HfTa3P4 (Pm-3m, No. 221) was studied in GGA-PBEsol, where its formation energy from the elements equals -0.7 eV/atom.
Within WC, Cu6InSn (Fm-3m, No. 225) (remark: doubtful: it includes the strain energy of another functional's geometry) is found to have a formation energy from the elements of 0.0 eV/atom.
CaMg2Ni2 (I4/mmm, No. 139) was studied in SCAN, where its formation energy from the elements equals -0.1 eV/atom.
Zr3MoN4 (Pmm2, No. 25) was studied in r²SCAN, where its formation energy from the elements equals -1.5 eV/atom.
Within RPA@r2SCAN, ReB3 (R-3m) is found to have a formation energy from the elements of -0.1 eV/atom.
BePb4SSe4 (R3m, No. 160) was studied in HSE06, where its formation energy from the elements equals -0.4 eV/atom.
W3Mo3SnGe (R3, No. 146) was studied in r²SCAN, where its formation energy from the elements equals 0.1 eV/atom.
Within MACE-MPA-0 (machine-learned potential), RuCu4Al3 (P3m1) is found to have a formation energy from the elements of 0.0 eV/atom.